{"compound": "stannite SnBeCu2S4", "method": "r2SCAN+rVV10", "remark": "without LO-TO splitting", "ω_max(Γ) [1/cm]": 556}
{"compound": "monoclinic ordered BiTe0.5Se2.5", "space_group": "P21/m", "method": "r2SCAN+D4", "theoretical density [g/cc]": 5.99, "energy above the convex hull of competing phases [meV per atom]": 87}
{"compound": "orthorhombic Pd5Al2 intermetallic", "space_group": "Ibam", "method": "r2SCAN", "total magnetic moment per atom [μB/atom]": 0.00}
{"compound": "orthorhombic AlCuSeS", "space_group": "I212121", "system": "temperature: 600, carriers: holes, doping: 19", "method": "AMSET, without screening, in r2SCAN with spin-orbit coupling", "hole mobility at 600 K (AMSET) [cm²/(V s)]": 6, "p-type Seebeck coefficient S (10¹⁹ cm⁻³, 600 K, AMSET) [uV/K]": 523, "(S²σ)_max for hole doping (AMSET, T = 600 K) [μW/(cm K²)]": 13.2}